DFT results

According to HISS, an O vacancy with added N near the interface of amorphous SiO2 on amorphous InGaZnO4 (model 2) (1.8 Å into the amorphous SiO2 from interface 2) (remark: one site in one model; shallow levels aren't counted) has a stable charge state at the VBM of amorphous InGaZnO4 of 3 e and a stable charge state at the CBM of amorphous InGaZnO4 of -1 e.
At the r²SCAN level, nitrogen on the oxygen site with added fluorine near the interface of a-Al2O3 on a-InGaZnO4 (6.5 Å into the amorphous InGaZnO4 from interface 1) (remark: one site in one model; shallow levels aren't counted; includes a wider rearrangement of the stack; its depth differs with its charge) shows a stable charge state at the VBM of amorphous InGaZnO4 of 4 e and a stable charge state at the CBM of amorphous InGaZnO4 of -2 e.